[LDA] As2Al2N3P in Pmm2, No. 25 (remark: doubtful: it includes the strain energy of another functional's geometry): heat of formation = -0.20 eV per atom